HISS predicts that substitutional zinc (Zn_Hf) near the interface in an amorphous HfO₂-on-InGa₃Zn₂O₈ stack, both layers amorphous (1.7 Å from interface 1 in a-HfO₂, coordinated by 6 O) (remark: one site in one model; a metastable level in HSE06; not converged with the cell's size; the same calculation in HSE06 missed its lab check) has a thermodynamic transition level ε(-1/-2) relative to the valence band maximum of amorphous InGa₃Zn₂O₈ of 2.16 eV.
TASK gives substitutional nitrogen (N_O) near the interface in an amorphous Al₂O₃-on-InGa₃Zn₂O₈ stack, both layers amorphous (depth in a-InGa₃Zn₂O₈ = 2.5 Å, relative to interface 1) (remark: one site in one model; a metastable level in HSE06; the glass itself may hold the carrier; includes a wider rearrangement of the stack; an unsure charge correction; the same calculation in HSE06 missed its lab check) a thermodynamic transition level ε(+5/+4) relative to the valence band maximum of amorphous InGa₃Zn₂O₈ of 2.40 eV and a thermodynamic transition level ε(+4/+3) relative to the valence band maximum of amorphous InGa₃Zn₂O₈ of 0.51 eV.